First-principles data

| formula | space group | case | functional | remark | result |
|---|---|---|---|---|---|
| tetragonal CaYS₂ | P4/mmm, tetragonal | - | r²SCAN | - | crystallographic density Dx 3.680 g/cm³; mean nearest-neighbour distance 2.791 Å; a-axis length 3.951 Å; lattice constant c 5.582 Å; S–neighbour distance averaged over the 6 closest atoms 2.793 Å |
| rhombohedral V₄Pt | R3̄m, rhombohedral | - | r²SCAN | - | DOS near EF (about ±0.4 eV) 1.036 states/eV per atom |
| tetragonal CrFePt₆ | P4/mmm, tetragonal | 1 + 1 superlattice | LDA | - | formation energy from the elements -0.15 eV atom⁻¹ |
| trigonal FrKAgAuTe₂ | P3m1, trigonal | 1 + 1 superlattice | HSEsol | doubtful: the gap is so narrow that the bands may be inverted | average electron effective mass 0.03 m₀ |
| orthorhombic Cd₂MgSe₂Te | Imm2, orthorhombic | - | HSE | - | volume per atom 30.3 Å³/atom |
| ZrTiS2 | Pmmn | 2 + 2 superlattice | OFR2 | - | computed bandgap 0.00 eV |
| triclinic KHSO₃ | P1̄, triclinic | - | LDA | doubtful: it includes the strain energy of another functional's geometry | formation energy from the elements -1.78 eV atom⁻¹ |
| tetragonal MgCdCo₂Ni₂In₂ | P4̄m2, tetragonal | 1 + 1 superlattice | LDA | - | DOS near EF (about ±0.4 eV) 0.646 states/eV per atom; largest local magnetic moment (spin contribution) 0.000 μ_B |